Calculated properties

The reaction [C6H6N]* + MoO2Cl2 → Cl* + [C6H6N]MoO2Cl at a full inhibitor layer of aniline (bound by aniline + NH2* → C6H6N* + NH3; 3.8 per nm²) on amine-functionalized monoclinic HfO2(001) bearing 3.8 bridging NH2 and 3.8 bridging OH groups per square nanometer (simulation cell cross-section 1.06 nm²) was studied in HSE06-D3(BJ)//r2SCAN+rVV10 (remark: not checked against measurements; an unconfirmed saddle; the slab has a lower form), where its ΔE‡ relative to the separated reactants equals 0.50 eV and its surface reaction barrier starting from the adsorbed state equals 1.22 eV.

The reaction [C5H14NSi]* + CoCp2 → C5H5* + [C5H14NSi]Co(C5H5)* (CoCp2 = bis(cyclopentadienyl)cobalt) at a full inhibitor layer of (dimethylamino)trimethylsilane (bound by SiMe3(NMe2) → SiC5H14N* + ½ H2; 1.9 per nm²) on bare (0001) face of ruthenium (simulation cell cross-section 1.57 nm²) was studied in optB88-vdW//r2SCAN+rVV10 (remark: not checked against measurements; from a constrained structure, not a true saddle; its electronic state is in doubt), where its ΔE‡ relative to the separated reactants equals 3.22 eV and its surface reaction barrier starting from the adsorbed state equals 3.97 eV.

Within optB88-vdW//r2SCAN+rVV10, the reaction WCl5 → WCl4* + Cl* at a full inhibitor layer of butanethiol (bound by BuSH → C4H9S* + ½ H2; 6.1 per nm²) on bare W(110) (1.48 nm² cell) (remark: not checked against measurements; the inhibitors move aside, over an unknown barrier; the top may be a constrained point on the way into the layer) is found to have a ΔE‡ relative to the separated reactants of 2.40 eV.

The reaction Ru(EtCp)* + H2 → RuH* + EtCpH on β-Si3N4(0001) with 6.0 OH and 6.0 NH per nm², carrying the product of O-H* + Ru(EtCp)(dmpd) → O-Ru(EtCp)* + Hdmpd (simulation cell cross-section 1.50 nm²) was studied in rev-vdW-DF2//r2SCAN+rVV10 (remark: not checked against measurements; a lower path may exist; the reference surface relaxed to a lower form; the slab has a lower form), where its ΔE‡ relative to the separated reactants equals 0.92 eV.

Within r2SCAN+rVV10, the reaction Ru(cymene)(chd) → Ru(cymene)* + chd* (Ru(cymene)(chd) = (1,3-cyclohexadiene)(p-cymene)ruthenium) at a full inhibitor layer of acetic acid (bound by AcOH → C2H3O2* + ½ H2; 5.6 per nm²), less one molecule per cell, on clean TiN(100) (simulation cell cross-section 1.78 nm²) (remark: not checked against measurements; from a constrained structure, not a true saddle) is found to have a ΔE‡ relative to the separated reactants of 4.30 eV and a surface reaction barrier starting from the adsorbed state of 5.40 eV.

The reaction O-H* + Ru(EtCp)2 → O-Ru(EtCp)* + EtCpH (Ru(EtCp)2 = bis(ethylcyclopentadienyl)ruthenium) at a full inhibitor layer of (dimethylamino)trimethylsilane (bound by SiMe3(NMe2) + H* → SiC3H9* + C2H7N; 2.8 per nm²), less one molecule per cell, on w-CoO(0001) with a bridging OH density of 5.7 × 10¹⁴ cm⁻² (Co native oxide model) (simulation cell cross-section 1.40 nm²) was studied in optB88-vdW//r2SCAN+rVV10 (remark: not checked against measurements; this method nearly closes the oxide's gap), where its ΔE‡ relative to the separated reactants equals 1.43 eV, its surface reaction barrier starting from the adsorbed state equals 2.61 eV, its ETS(inhibited) − ETS(uninhibited), each at its best site equals 0.80 eV, its E(adsorbed products) − E(separated reactants) equals 0.52 eV and its E(separated products) − E(separated reactants) equals 0.81 eV.

Within rev-vdW-DF2//r2SCAN+rVV10, the reaction MoCl5 → MoCl5* (between the inhibitors) at a full inhibitor layer of aniline (bound by aniline → C6H6N* + ½ H2; 3.7 per nm²) on bare (110) face of copper (simulation cell cross-section 1.08 nm²) (remark: not checked against measurements; the top may be a constrained point on the way into the layer) is found to have a ΔE‡ relative to the separated reactants of -0.73 eV.

Within r2SCAN+rVV10, the reaction N-H* + MoCl5 → N-MoCl4* + HCl on Si(100)-(2×1), with one NH2 and one H on each dimer, and every NH2 on the same side of the row (1.18 nm² cell) (remark: this method missed its lab check on barriers; a higher saddle may lie on the way; the saddle covers only part of the step; the saddle may be that of another motion) is found to have a ΔE‡ relative to the separated reactants of -1.23 eV.

Within HSE06-D3(BJ)//r2SCAN+rVV10, the reaction O-H* + Mo(MeCp)(CO)2(NO) → O-Mo(CO)2(NO)* + MeCpH (Mo(MeCp)(CO)2(NO) = dicarbonyl(methylcyclopentadienyl)(nitrosyl)molybdenum) at a full inhibitor layer of (dimethylamino)trimethylsilane (bound by SiMe3(NMe2) + H* → SiC3H9* + C2H7N; 2.8 per nm²) on OH-terminated amorphous SiO2 (4.1 OH nm⁻²) (simulation cell cross-section 1.45 nm²) (remark: not checked against measurements; a higher saddle may lie on the way; a structure isn't fully relaxed; from a constrained structure, not a true saddle; one patch of a glass that a learned potential made; the slab has a lower form) is found to have a ΔE‡ relative to the separated reactants of 3.16 eV, a surface reaction barrier starting from the adsorbed state of 3.81 eV and an ETS(inhibited) − ETS(uninhibited), each at its best site of 2.62 eV.

Within rev-vdW-DF2//r2SCAN+rVV10, the reaction [C4H12NSi]* + Ru(tmm)(CO)3 → [C4H12NSi]Ru(tmm)(CO)2* + CO (Ru(tmm)(CO)3 = tricarbonyl(trimethylenemethane)ruthenium) at a full inhibitor layer of bis(dimethylamino)dimethylsilane (bound by SiMe2(NMe2)2 + H* → SiC4H12N* + C2H7N; 2.0 per nm²), less one molecule per cell, on amorphous MoO3 with 4.1 OH per nm² (a model of molybdenum's native oxide) (1.46 nm² cell) (remark: not checked against measurements; from a constrained structure, not a true saddle; its electronic state is in doubt; one patch of a glass that a learned potential made) is found to have a ΔE‡ relative to the separated reactants of 1.13 eV and a surface reaction barrier starting from the adsorbed state of 1.90 eV.

Within r2SCAN+rVV10, the reaction Ru(EtCp)2 → C14H17Ru* + H* (by C-H scission, on the surface's metal atoms; Ru(EtCp)2 = bis(ethylcyclopentadienyl)ruthenium) at a full inhibitor layer of butanethiol (bound by BuSH → C4H9S* + ½ H2; 5.0 per nm²), less one molecule per cell, on Mo(110)-(2×1)-O (0.5 ML, threefold hollow sites) (simulation cell cross-section 1.82 nm²) (remark: not checked against measurements; an unconfirmed saddle; the reference layer relaxed to a lower form) is found to have a ΔE‡ relative to the separated reactants of 1.57 eV, a surface reaction barrier starting from the adsorbed state of 2.22 eV and an ETS(inhibited) − ETS(uninhibited), each at its best site of 2.01 eV.

The reaction Ru(tmm)(CO)3 → Ru(tmm)(CO)2* + CO (Ru(tmm)(CO)3 = tricarbonyl(trimethylenemethane)ruthenium) at a full inhibitor layer of aniline (bound by aniline + OH* → C6H6N* + H2O; 3.3 per nm²) on hydroxylated hexagonal La2O3(0001) slab with a surface OH concentration of 10.0 nm⁻² (simulation cell cross-section 1.20 nm²) was studied in HSE06-D3(BJ)//r2SCAN+rVV10 (remark: not checked against measurements; from a constrained structure, not a true saddle; the slab has a lower form; the surface has many forms, and lower ones may exist), where its ΔE‡ relative to the separated reactants equals 3.03 eV, its surface reaction barrier starting from the adsorbed state equals 3.77 eV and its ETS(inhibited) − ETS(uninhibited), each at its best site equals 2.38 eV.

Within rev-vdW-DF2//r2SCAN+rVV10, the reaction O-[C5H10F3Si]* + MoO2Cl2 → O-MoO2Cl* + [C5H10F3Si]Cl at a full inhibitor layer of (dimethylamino)dimethyl(3,3,3-trifluoropropyl)silane (bound by SiMe2(C2H4CF3)(NMe2) + H* → SiC5H10F3* + C2H7N; 1.8 per nm²), less one molecule per cell, on OH-terminated amorphous Al2O3 (7.2 OH nm⁻²) (simulation cell cross-section 1.11 nm²) (remark: not checked against measurements; one patch of a glass that a learned potential made; the slab has a lower form) is found to have a ΔE‡ relative to the separated reactants of 0.26 eV, a surface reaction barrier starting from the adsorbed state of 1.58 eV, an E(adsorbed products) − E(separated reactants) of -0.87 eV and an E(separated products) − E(separated reactants) of -0.33 eV.